Calculated properties

compound & system & method & remark & ΔΔE_TS (covered − clean, each vs. gas phase) [eV] \\
\hline
reaction Ru(C2H5)Cp(CO)2* + O* → Ru(cyclo[CCHCHCHCH])(C2H5)(CO)2* + OH* on Ru(0001) precovered with 7.5 O per nm² & 1.59 nm² cell & rev-vdW-DF2 & this method missed its lab check on clean surfaces' barriers; the clean surface's cell may differ in width & 1.03 \\